ordered Sn0.5Ge0.5S2 (space group P-3m1), [11-20], [0001] shear strain component = +1.12% | vdW-DF-cx | hole effective mass (harmonic mean over directions) 0.610 mₑ | E_strained − E_unstrained 0.125 meV atom⁻¹ | shear stress 0.169 GPa
NaLaHfTiO6 (space group F-43m) | r2SCAN meta-GGA (remark: doubtful) | hole effective mass (harmonic mean over directions) 1.396 mₑ
ordered Ga0.5Al0.5P (space group Pmc21), uniaxial [001] strain of +2.4% | PBE+D3(BJ) | hole effective mass (harmonic mean over directions) 0.339 mₑ
GaAl7P8 (space group Pm), +2% uniaxial strain along [010], other dimensions held | DFT (PBEsol) | hole effective mass (harmonic mean over directions) 0.418 mₑ | E_strained − E_unstrained 3.797 meV atom⁻¹ | uniaxial normal stress (compression negative) 2.937 GPa
ScZnInO4 (space group R3m) | DFT-LDA | hole effective mass (harmonic mean over directions) 1.920 mₑ
GaB2N2P (space group P3m1) | DFT (PBEsol) | hole effective mass (harmonic mean over directions) 0.371 mₑ
ordered Ga0.25Al0.75N (space group P3m1), ε_biax = +3% in the (0001) plane, all other strains zero | mBJ | hole effective mass (harmonic mean over directions) 0.739 mₑ
aluminate sodalite Cd4Al6O12S | DFT (PBE) (remark: doubtful) | hole effective mass (harmonic mean over directions) 5.138 mₑ
AlN (aluminum nitride), (10-10) plane strained biaxially by -1% | DFT (PBE) | hole effective mass (harmonic mean over directions) 0.664 mₑ | E_strained − E_unstrained 2.721 meV atom⁻¹ | average of the two in-plane principal stresses (tension taken as positive) -4.020 GPa
WMo3Te8 (space group Imm2), at 4.5 GPa | r2SCAN meta-GGA | hole effective mass (harmonic mean over directions) 1.247 mₑ
In2Al2S5O (space group C2), uniaxial [100] strain of -2% | DFT (PBE) | hole effective mass (harmonic mean over directions) 0.520 mₑ
NbVO5 (space group Cm), -1.6% biaxial strain in the (001) plane | rSCAN (remark: doubtful) | hole effective mass (harmonic mean over directions) 2.100 mₑ
Ga2YB3N6 (space group P3m1) | TPSS | hole effective mass (harmonic mean over directions) 0.595 mₑ
ordered MoS1.5Se0.5, freestanding sheet | GFN1-xTB (tight binding) | hole effective mass (harmonic mean over directions) 1.311 mₑ
fluorite TiO2 (space group Fm-3m) | PW91 | hole effective mass (harmonic mean over directions) 0.577 mₑ [observed: TiO2 (anatase, I41/amd): hole mass = 0.8 m_e]
ZnSiO3 (space group C2/m) | PBE+D3(BJ) (remark: doubtful) | hole effective mass (harmonic mean over directions) 2.732 mₑ